HSE06 run on cubic indium oxide, oxygen–indium divacancy (V_{O}–V_{In}) (remark: the host may rearrange around v_In–v_O(+3); shallow levels aren't counted) finished: highest stable charge state = 3 e